DFT results

Task: estimate the PBEsol (partly with r²SCAN force constants) + T-matrix and Boltzmann transport result for calcium substituting for carbon in 4H-SiC (P63mc) (4H stacking, hexagonal C position, Q = +2, Ca relaxed off-centre, free-carrier scattering not included, N_def = 1·10²⁰ cm⁻³, orientation-averaged) (remark: the same calculation in r2SCAN missed its lab check on dopants that give free carriers; the defect's scattering is probably a little low; may not be converged in the phonon mesh; rough, as its electronic state depends on the k-points).
Answer: κ_lat at 300 K with boundary scattering (L = 20 nm) 21.3 W/m·K, κ_lat at 300 K with boundary scattering (L = 100 nm) 39.7 W/m·K and κ_lat at 300 K with boundary scattering (L = 1000 nm) 62.1 W/m·K

Task: estimate the HISS result for N on O's site in anatase TiO2 (I41/amd) (net spin 1 μB at charge +4 and 2 μB at charge +3, in a metastable form at charge +4) (remark: it has rearranged away from the named sites; one charge is never the lowest (negative U); this method missed its lab check).
Answer: (4+/3+) level relative to the valence band maximum 2.83 eV and (4+/3+) level's depth below the conduction band minimum 1.63 eV

Task: estimate the BEEF-vdW on rev-vdW-DF2 geometries result for an ordered monolayer of the carboxylic acid C3H6O2 (R-COOH → RCOO* + ½ H2, R = ethyl) on pristine Rh(111) (remark: this kind of calculation missed its lab check).
Answer: molecular areal density of lowest energy per molecule (candidates 4.02, 4.6 and 5.36) 4.02 molecules/nm²

Task: estimate the HSE06 ΔSCF result for a Ge atom (bonded to 2 O at 1.75 to 2.04 Å and 2 Ge at 2.43 to 2.45 Å; 2.5 Å from the defect's centre; 1.0 Å into the Ge from the interface) at interstitial H (charge +1; 0.1 Å into the amorphous GeO2 from the interface) in a stack of GeO2 on Ge(001) (remark: atoms' shifts narrowly missed their lab check; one small model of the interface).
Answer: Ge 2p chemical shift relative to the same atom in the absence of the defect 0.75 eV

Task: estimate the r²SCAN with semicore states result for an O atom (bonded to 4 Zn at 1.93 to 2.03 Å) in a-In-Zn-O (cation ratio In:Zn = 1:2) (non-defective cell, melt-quench realization 7) (remark: such values missed their lab check; a learned potential made the glass).
Answer: ¹⁷O quadrupole coupling constant (C_Q) -2.67 MHz

Task: estimate the rev-vdW-DF2 result for loss of one H atom from adsorbed CNH2 to the surface, forming CNH* and H*, on Si-terminated Mo5Si3(110) (remark: not checked against measurements).
Answer: reaction energy E_rxn, non-interacting separate adsorbates 0.39 eV

Task: estimate the RPBE//rev-vdW-DF2 result for (CH3)3CNH2 adsorbed on CH2CHCHCH2-precovered Mo(110) with 1.8 CH2CHCHCH2 per nm² (1.12 nm² surface supercell) (remark: the same calculation in rev-vdW-DF2 missed its lab check on clean surfaces; the layer has a lower arrangement that the search missed).
Answer: E_ads (negative if bound) 0.02 eV and weakening of adsorption relative to the clean surface (positive if weaker) 0.38 eV

Task: estimate the GGA-PBEsol result for the band of the Si-O stretch of O bonded to Mg and Si (one mode per cell) at the reacting site after the step O-SiMe3* + MgCp2 → O-Mg(C5H5)* + Si(C5H5)Me3 (earlier: SiMe3(NMe2) binds at O-H and loses NMe2 as HNMe2) on α-cristobalite SiO2(101) with 4.9 single silanols per nm² (1.6 nm² cell) (remark: the product may have lower forms).
Answer: mean length of the bonds involved in the stretch 1.602 Å

Task: estimate the rev-vdW-DF2 result for CH2OH adsorbed on C2H5-precovered Ru(0001) with 5.9 C2H5 per nm² (1.02 nm² surface supercell).
Answer: minimum adsorbate–surface C–Ru distance 2.12 Å, minimum adsorbate–surface O–Ru distance 2.25 Å, adsorbate C–H bond length 1.10 Å, adsorbate C–O bond length 1.49 Å and adsorbate O–H bond length 0.98 Å

Task: estimate the DD-PBE0 on HSE06 geometries result for tungsten at an interstitial site in zinc blende SiGe (an ordered alloy, charge +1, spin 1/2, about C3v symmetry, nucleus: Ge with 4 Si at 2.40 to 2.52 Å and 1 W at 2.79 Å, 2.79 Å from the atom with the most spin, mean of 3 alike) (remark: sensitive to the k-mesh).
Answer: net unpaired spin inside the atomic Voronoi polyhedron 0.058 electrons

Q: What does HSE06-D3(BJ)//r²SCAN+rVV10 give for the reaction N-GaMe2* + NH3 + NH3 → N-GaMe(NH2)* + CH4 + NH3 (co-reactant's ligand exchange; following N-H* + GaMe3 → N-GaMe2* + CH4; the grafted Ga is bonded to one N and one NH2 of the surface) on β-Si3N4(0001) surface with 6.0 NH2/nm² and 6.0 NH/nm² (1.50 nm² surface cell) (remark: other bonds change too)?
A: The calculated gap between the highest occupied and lowest unoccupied levels of the reacted thin slab (surface states included, any gaseous product removed) is 4.06 eV, the post-reaction HOMO level of the slab relative to E_vac (any gaseous by-product removed) is -4.92 eV and the lowest unoccupied orbital energy of the slab on the vacuum scale after the step, once any gaseous product has left is -0.86 eV.

Task: estimate the HSE result for an O vacancy with added F near the interface of HfO2 on Si(001) (1.1 Å into the amorphous HfO2 from interface 1, the upper (001) face of Si against HfO2) (remark: one site in one model; includes a wider rearrangement of the stack; not checked against measurements).
Answer: F binding energy (positive if bound) relative to interstitial F 6.0 Å into amorphous HfO2, Fermi level at the CBM of Si 0.45 eV